According to PET-OMat-S (machine-learned potential), orthorhombic La₂Ni₂Au (Cmmm) has a V/N of 22 A^3/atom.